| Formula | Symmetry | Case | Theory | Result |
|---|---|---|---|---|
| B$_{2}$LuO$_{6}$Sc | R$\bar{3}$ | neutral vacant lutetium site (VLu), 40-atom cell | r2SCAN | total magnetization of the cell 3 μ_B; largest atomic spin magnetic moment 0.227 μ_B |
| H$_{4}$PtSr$_{2}$ | I4/mmm | cobalt dopant on a platinum site (CoPt), 1 in 5 | PBEsol+SOC | total magnetization of the cell 0.999 μ_B; largest atomic spin magnetic moment 1.132 μ_B; maximum absolute m$_{orb}$ over all atomic sites 0.202 μ_B |